## β-Si3N4(0001) with 6.0 NH2 and 6.0 NH per nm², reaction N-Zr(NEtMe)3* + NH3 → N-Zr(NH2)(NEtMe)2* + HNEtMe (co-reactant's ligand exchange; following N-H* + Zr(NEtMe)4 → N-Zr(NEtMe)3* + HNEtMe; the grafted Zr is bonded to one NH and one NH2 of the surface), 1.50 nm² cell
rev-vdW-DF2//r2SCAN+rVV10 results
remark: not checked against measurements
binding energy before reaction (negative if bound): -0.63 eV
energy change on going from the separated reactants to the separated products: 0.13 eV
E(separated products, best site found) − E(separated reactants): -0.10 eV
energy of reaction from isolated reactants to adsorbed products, before any product desorbs: 0.02 eV
energy required to desorb the gaseous product: 0.11 eV